Within ωB97X-D3(BJ), gaseous Ir(dmae)⁻ (quartet, anion of: (2-dimethylaminoethoxo)iridium) (remark: a ground state's spin is unsure) is found to have an Ir–O distance of 2.080 Å, an Ir–N distance of 2.387 Å and a θ_N-Ir-O of 79 °. Within PBE0-D3(BJ), gaseous Ir(hfac)(chd) (chd: 1,3-cyclohexadiene, hfac: hexafluoroacetylacetonato) is found to have an Ir-O bond distance, center to ligand of 2.036 Å, a d_min(Ir-C), central atom to ligand of 2.073 Å, a maximum centre–ligand Ir–C bond distance of 2.108 Å, an intrinsic atomic orbital charge on the central Ir of 0.68 e and a q(Ir) of the central atom from Bader analysis of 0.75 e.